Calculated properties

rhombohedral Hf$_{3}$Ti$_{2}$C$_{2}$N$_{3}$ (space group R3m, no. 160); DFT-r2SCAN (remark: doubtful: it includes the strain energy of another functional's geometry); formation energy -1.66 eV/atom